First-principles data

[HSE06 ΔSCF on r2SCAN+rVV10 geometries] clean monoclinic ZrO2(-111) surface, surface Zr atom (bonded to 6 O, and to Cl of the adsorbate; 1.3 Å below the adsorbate-free surface's top heavy atom; one of 2 alike) beside reacted Cl2 (split into Cl (on O) and Cl (on Zr)), coverage 0.75 per nm² (remark: its lab check passed, but had no case like this; its calibration, in a metal, may not carry over; other products may be lower; less sure for a transition metal in a compound): core-level Zr 3d5/2 binding energy (from the vacuum level of the adsorbate-free surface, calibrated to one measured line) = 186.84 eV